| Formula | Symmetry | System | observed | Theory | Remark | Result |
|---|---|---|---|---|---|---|
| a-InGaZnO4 slab with a surface OH concentration of 6.9 per nm² | - | reaction O-InEt2* + H2O → O-InEt(OH)* + C2H6 (co-reactant's ligand exchange; following O-H* + InEt3 → O-InEt2* + C2H6; the grafted In is bonded to two O of the surface), 1.16 nm² cell | - | r²SCAN+rVV10 | one patch of a glass that a learned potential made | highest occupied orbital energy E_HOMO of the unreacted slab (vacuum level at zero) -5.67 eV; lowest unoccupied eigenvalue of the slab prior to the step (E_vac = 0) -3.83 eV |
| reaction Ru(chd)* → Ru(cyclo[CH2CHCHCHCHCH])* + H* on Al/Ru-terminated RuAl(110) | - | chd: 1,3-cyclohexadiene | - | harmonic transition-state theory on rev-vdW-DF2 | this method missed its lab check on barriers; an adsorbate's ring lies on the surface, and has nearly left its metal; the barrier may be too low, as DFT didn't follow the whole path | 300 °C reverse rate constant per site at unit coverages, log10(k/s⁻¹) 4.7 |
| AlN | P6_3mc | Mg interstitial at the perfect 1/3⟨11-20⟩(0001) screw dislocation, Burgers vector 1/3⟨11-20⟩, line along ⟨11-20⟩, core structure: shuffle set, in the middle of a six-membered ring, one defect per 12.4 Å of line | - | HSE06 on r²SCAN geometries | the same calculation in r2SCAN missed its lab check in Si; the core shifts or is rebuilt, so it depends on the defects' spacing | defect–dislocation interaction energy at EF = Eg/2 above the VBM, attraction counted as positive, charge +1 at the core and +2 in bulk 1.97 eV; defect–dislocation binding energy for q = +2, positive for attraction 1.47 eV; defect–dislocation binding energy for q = 0, positive for attraction 5.87 eV; defect–dislocation binding energy for q = -2, positive for attraction 6.68 eV |
| α-cristobalite SiO2(101) with a single-silanol density of 4.9 nm⁻² | - | band of the bend of OH bonded to Si (mixed with the Si-O stretch of OH bonded to Si; motion of the slab's own bonds; the lower in wavenumber of 2 such; one mode per cell) at the reacting site before the step O-SiMe3* + AlCl3 → O-AlCl2* + SiMe3Cl (earlier: SiMe3(NMe2) binds at O-H and loses NMe2 as HNMe2), 1.6 nm² cell | - | rev-vdW-DF2 | not checked against measurements | surface-normal component of the infrared intensity per cell 0.1 km/mol |
| surface reaction Hf(N(CH3)2)3(ads) → Hf(N(CH3)2)2(ads) + N(CH3)2(ads) on HfN(100) with mixed Hf/N termination | - | - | - | RPBE//rev-vdW-DF2 | - | transition-state energy relative to the adsorbed reactant 0.90 eV |
| monoclinic O2Zr | - | Sc dopant on a Zr site | - | DD-RSH-CAM | a further charge may be stable; this method missed its lab check | q_max (stable charge states) 1 e; minimum stable charge q_min -1 e |
| clean h-La2O3(0001) surface | - | F atom (in ClF; bonded to Cl) of reacted ClF3 (split into ClF (on La) and 2 × F (on La)), coverage 0.83 per nm² | - | r²SCAN+rVV10 | other products may be lower | bonded F–Cl distance 1.70 Å; height z (z = 0 at the top heavy atom of the adsorbate-free surface) 2.5 Å |
| migration of the F atom from a deeper site toward the Al-terminated (100) surface of NiAl | - | 1.5 F atoms/nm², from its most stable site up to 2.15 Å deep to that on the surface | - | RPBE on rescaled rev-vdW-DF2 geometries | not checked against measurements | overall ΔE‡ (no ZPE correction) 0.57 eV |
| AlN2Ti | I4_1/amd | C_{i} diffusion, at rest C takes a site of N and pushes that atom out | - | r²SCAN+rVV10 on rescaled r²SCAN geometries | not checked against measurements; by separate channels that join only at a higher energy | classical (001) in-plane migration barrier (no ZPE) 1.98 eV; energy barrier to diffusion parallel to the (001) plane with zero-point vibrational energy from r2SCAN 1.92 eV |
| an O vacancy with added N near the interface of amorphous SiO2 on amorphous InGaZnO4 | - | 6.3 Å into the amorphous InGaZnO4 from interface 2 | - | HSE06 | one site in one model; not checked against measurements | binding energy with respect to atomic N (positive = exothermic binding), q = 0 → 0 3.73 eV |
| 3-atom ruthenium cluster adsorbed on θ-TaN(0001) whose next N sites are all filled by NH | - | lowest form found, unreacted with the surface | - | PBEsol | the same calculation in r2SCAN+rVV10 missed its lab check; the intact adatom is only metastable; rests on an intact structure that is metastable against reacting with the surface; an idealized termination | cluster binding energy per atom vs. separated adatoms on the surface (positive = bound) 0.78 eV; adatom detachment energy (one atom, final state an isolated adatom) 1.99 eV |
| alpha-BW | - | - | - | HSE06 | not checked against measurements | (ρ₀λ)_a, constant mean free path 9.31 ×10⁻¹⁶ Ω m²; ρλ along the c axis at constant λ 15.1 ×10⁻¹⁶ Ω m²; direction-averaged ρ₀λ product (constant mean free path approximation) 10.7 ×10⁻¹⁶ Ω m² |
| rutile O2Sn | P4_2/mnm | Pd dopant on a Sn site, in its lowest form at each charge | - | r2SCAN | the supercell may bias an open shell's anisotropy; not checked against measurements | lowest diagonal component of the elastic dipole tensor in its principal axes, for charge state -1 and a Fermi level at the valence band edge (positive if it swells the crystal) -1.3 eV; intermediate principal value of the elastic dipole tensor (positive = expansive) for charge state -1, Fermi level at the VBM -1.0 eV; largest principal value of the elastic dipole tensor in charge state -1 with the Fermi level at the VBM (positive for lattice expansion) 5.4 eV |
| 2H-MoTe2 (P63/mmc) with Nb on 2% of the Mo sites (2.6×10²⁰ cm⁻³) | - | bulk layered crystal, periodic array of neutral dopants, at the undoped r2SCAN+rVV10 lattice, no spin-orbit coupling | - | LAK on r²SCAN+rVV10 geometries | not checked against measurements | Fermi velocity relative to that of the undoped band, corrected for supercell zone folding 0.96; spectral weight retained by the unfolded band at EF 80 %; Nb band character at EF 4.0 %; band weight on replaced host atom (undoped, at FS) 1.4 % |
| zinc-blende InP | F-43m | Cr on In's site, net spin 2 μB at charge +1 and 3 μB at charge 0 | InP (F-43m): defect level above the valence band = 0.56 eV (for Cr, donor, Cr4+/Cr3+, temperature-dependent Hall effect), defect level above the valence band = 0.61 eV (for Cr, donor, Cr4+/Cr3+, DLTS and DLOS) | HISS | may be a broken-symmetry spin state; this method missed its lab check | (+/0) thermodynamic transition level above the valence band edge 0.11 eV; (+/0) thermodynamic transition level below the conduction band edge 1.61 eV |
| NZr | Fm-3m | in tension along [221], other stresses relaxed | - | r2SCAN | - | lateral strain in the [1-10] direction at 15% elongation -3.7 %; lateral strain in the [1-10] direction at 17.5% elongation -4.0 %; lateral strain in the [1-10] direction at 20% elongation -4.3 %; lateral strain in the [1-10] direction at 22.5% elongation -4.6 %; lateral strain in the [1-10] direction at 25% elongation -4.7 %; lateral strain in the [1-10] direction at 27.5% elongation -4.6 % |
| theta-Al2O3 | - | migration of the Y_{Al}–Vac_{Al} pair, path: the lowest for long-range travel along one line, charge -3 | - | r2SCAN | a rival form or path lies close; not checked against measurements | activation energy for migration under hydrostatic strain, volume change -1.5% 3.154 eV; activation energy for migration under hydrostatic strain, volume change +1.5% 3.052 eV; hopping barrier for (001) biaxial strain of -2% 3.291 eV; hopping barrier for (001) biaxial strain of +2% 3.054 eV; activation energy for migration with uniaxial stress along [100] giving -1% strain 2.860 eV; activation energy for migration with uniaxial stress along [100] giving +1% strain 3.347 eV |
| aqueous [Ti(C10H14N2O8)(H2O)2]²⁺ | - | dodecahedral, singlet, ligand bound by 2 amine N and 4 carboxyl O, protonated at carboxyl O ×2; ligand, in any protonation state: ethylenediaminetetraacetate | - | ωB97M-V/SMD//B3LYP-D4 with no outer waters | - | Ti IAO atomic charge 1.49 e; intrinsic atomic orbital charge on the ethylenediaminetetraacetate ligand 0.11 e; average IAO charge per water ligand 0.20 e; max q_IAO(H) 0.457 e |
| additional palladium atom in the amorphous Ta39Al14N47 matrix | - | relaxed from the largest voids, mean over sites | - | r2SCAN | not checked against measurements; a learned potential made the glass | solution energy referenced to bulk Pd 0.93 eV |
| reaction IrCp(CO)* → Ir(CO)* + (Cp)* on Ir(100) | - | - | - | harmonic transition-state theory on rev-vdW-DF2 | this method missed its lab check on barriers; an adsorbate's ring lies on the surface, and has nearly left its metal | lg(k_fwd/s⁻¹) at 200 °C 3.5; lg(k_fwd/s⁻¹) at 300 °C 5.3; lg(k_fwd/s⁻¹) at 400 °C 6.6 |
| AlAs | F-43m | (111) cleavage, with a stepped cut in a cell of 8.03 × 8.03 Å at 60° | - | r²SCAN+rVV10 on r²SCAN geometries | not checked against measurements; may depend on the slab's thickness | relaxed work of separation W_sep for the lowest-energy structure found with r2SCAN (both surfaces combined) 2.28 J m-2 |
| product complex of the gas-phase protolysis TaH3Cp2 + PH3 → TaH3(PH2)Cp + CpH | - | singlet | - | ωB97X-D3(BJ) | - | ΔS with respect to the free reactants at 298 K and 1 bar -125.7 J/(mol K); Hirshfeld charge of the first reactant fragment 0.07 e |
| the reaction Co(tmeda)Cl2* → Co(CH3N(CH2)CH2CH2N(CH3)CH3)Cl2* + H* on Co/Si-terminated CoSi(100) precovered with 6.4 Cl per nm² | - | 1.56 nm² cell, tmeda: tetramethylethylenediamine | - | harmonic transition-state theory on RPBE//rev-vdW-DF2 | the barrier may be too low, as DFT didn't follow the whole path; may be too fast, as any rise to the separated fragments isn't counted; the reactant is unbound in this method, so this means little | lg(k_fwd/s⁻¹) at 200 °C -0.7; lg(k_fwd/s⁻¹) at 300 °C 1.8; lg(k_fwd/s⁻¹) at 400 °C 3.6 |
| GaN | - | complex of a Mn dopant on a Ga site and a N interstitial, charge 0, spin 5/2, about C1 symmetry, nucleus: Ga with 4 N at 1.85 to 1.92 Å, 3.62 Å from the atom with the most spin | - | DD-PBE0 on HSE06 geometries | a state with opposed spins is lower; not HSE06's ground state; the isotropic part lacks core polarization | ⁶⁹Ga isotropic hyperfine coupling -19.9 MHz; ⁶⁹Ga anisotropic hyperfine parameter b (A∥ = a + 2b) -1.35 MHz |
| bare Re(0001) | - | ordered monolayer of the phosphonic acid C6H7O3P (R-PO(OH)2 → RPO3H* + ½ H2, R = phenyl), 5.08 molecules per nm², 2 per cell | - | BEEF-vdW on rev-vdW-DF2 geometries | this kind of calculation missed its lab check; such changes were mostly too negative | work-function modification Δϕ due to the coating -2.61 eV |
| Sn in place of one Si atom 0.4 Å below the Sc-terminated ScSi(010) surface | - | axes c < a < b | - | BEEF-vdW on rescaled rev-vdW-DF2 geometries | the same calculation in rev-vdW-DF2 missed its lab check on pure metals | ΔE_sub for host + α-Sn(s) → Sn-substituted host + Si(s) 0.54 eV |
| MgF2 (110) surface | - | reaction Mg* + 2 F* + CF3COOH(g) → Mg vacancy + MgF(CF3COO)(g) + HF(g) at a top Mg atom (originally bonded to 5 F), 1.58 nm² cell | - | rev-vdW-DF2//r²SCAN+rVV10 | r2SCAN+rVV10 missed its lab check on which materials etch | overall reaction energy per removed atom 5.05 eV |
| polar Pca2₁ phase of Hf0.5Zr0.5O2 with 6.25 cat.% Sr and 6.25 cat.% W | - | stress-free, one quasi-random Hf14Zr14Sr2W2O64 cell, single domain, axis 1 the long one and 3 along the polarization as counted from fluorite | - | LDA | not checked against measurements | 33 component of the piezoelectric strain tensor d -3.7 pm/V; 31 component of the piezoelectric strain tensor d -1.9 pm/V; 32 component of the piezoelectric strain tensor d -1.9 pm/V; 15 component of the piezoelectric strain tensor d -1.8 pm/V; 24 component of the piezoelectric strain tensor d 9.7 pm/V; effective d33,f of a film clamped by its substrate, along c -5.09 pm/V |
| β-Ga2O3 | C2/m | Li on Ga's site next to N on O's site, charge +2, spin 1/2, on the Ga site with 4 O at a mean 1.84 Å and the O site with 3 Ga at a mean 1.87 Å, about C1 symmetry, nucleus: O with 1 N at 1.34 Å, 1 Li at 1.88 Å and 1 Ga at 2.15 Å, 1.34 Å from the atom with the most spin | - | r²SCAN on HSE06 geometries | - | ¹⁷O quadrupolar coupling constant CQ -13.1 MHz; net unpaired spin inside the atomic Voronoi polyhedron 0.188 electrons |
| V_O near the a-SiO2/β-Ga2O3(-201) interface | - | 5.7 Å into the amorphous SiO2 from interface 1, at a site bonded to 2 Si | - | HSE06 | one site in one model; a metastable level; this method missed its lab check | (+1/0) charge transition level above the VBM of β-Ga2O3 0.86 eV; transition level below conduction band of β-Ga2O3 (+1/0) 3.33 eV; ε(+1/0) − E_VBM, a-SiO2 1.55 eV; EC − Et (+1/0, a-SiO2) 5.92 eV |
| o-Hf0.5Zr0.5O2 (Pca2₁, polar) | - | clamped to the polar phase's (101) plane at +1% biaxial strain, in its own lowest orientation, one quasi-random Hf16Zr16O64 cell | - | r²SCAN+rVV10 | - | Hf effective coordination number 6.8; mean bond distance of Hf to its bonded neighbours 2.139 Å; Zr effective coordination number 6.7; mean bond distance of Zr to its bonded neighbours 2.151 Å; O effective coordination number 3.4; mean bond distance of O to its bonded neighbours 2.144 Å |
| aqueous oxidation of the Ge-Si bond of Ge(OH)2-Si on an edge of a ten-atom cage cut from silicon and capped with H, as on a (100) face, with Si elsewhere (a cluster model of SiGe) by H2O2 | - | 3 further explicit waters, etchant at 1 mol/L, multistep oxidation | - | ωB97M-V/SMD//B3LYP-D4 | this method missed its lab check | ΔE_elec of the product complex vs. separated reactants -486.2 kJ mol⁻¹ |